Simulation summary

| Crystal | Space group | measured | Theory | Result |
|---|---|---|---|---|
| CaY7B16 | P6/mmm | - | r²SCAN | bulk modulus 161 GPa |
| silver metasilicate (Ag$_{2}$SiO$_{3}$) | P2$_{1}$2$_{1}$2$_{1}$, no. 19 | density 6070 kg/m³ (orthorhombic) | r²SCAN | density 6.01 g/cm³; energy above competing phases 13 meV/atom; cohesive energy 4.71 eV/atom |
| Ca$_{18}$Mg$_{5}$PtO$_{24}$ | P1, no. 1 | - | PBE0 | volume 13 Å³ per atom |
| LiTaO$_{2}$ | P6$_{3}$/mmc, no. 194 | - | HSE | calculated least direct gap 2.71 eV; calculated band gap with spin-orbit coupling 2.47 eV |